Calculated properties

HSE06 predicts that LuCuSb₂ (lutetium copper antimonide) in P4/nmm, tetragonal has a density of states within about 0.2 eV of the Fermi level of 0.273 states/eV per atom.

GFN1-xTB (tight binding) gives GeSi₁₁ in P31m, trigonal an elastic constant C44 of 33.75 GPa, a Poisson's ratio (Hill average) of 0.275, a Vickers hardness (empirical estimate) of 6.536 GPa, a longitudinal speed of sound in a polycrystal of 7.661 km/s, a transverse speed of sound in a polycrystal of 4.268 km/s and an elastic Debye temperature of 503.3 K.

r2SCAN gives Ga₄InP₂As₃ in Imm2, orthorhombic a formation energy of -0.44 eV per atom.

HSE12s gives Cu3Cd2AsO6 in C2/m a calculated smallest direct gap of 1.899 eV.

r2SCAN predicts that Lu₂Co₃NiSi₄ (lutetium cobalt nickel silicide) in Ibam, orthorhombic (Ibam ordering, 25% unlike pairs) has a volume of 14.0 Å³ per atom.

Measurements on CO2 (I-42d) find a bulk modulus of 114 GPa (V (partially collapsed β-cristobalite), EOS fit to data up to 120 GPa, XRD equation of state). r2SCAN predicts that β-cristobalite-like CO₂ has a bulk modulus of 160 GPa.

vdW-DF-C09 gives Mg3YLu2Pd2Au in Amm2 a density of states within about 0.2 eV of the Fermi level of 0.769 states/eV per atom.

HSE06 gives SnCaTeO₆ in P312, trigonal (+3% strain along [11̄00], no Poisson relaxation) a mean distance to the nearest neighbour of 2.002 Å, a shortest distance from Ca to its first shell of neighbours of 2.428 Å and a longest distance from Ca to its first shell of neighbours of 2.477 Å.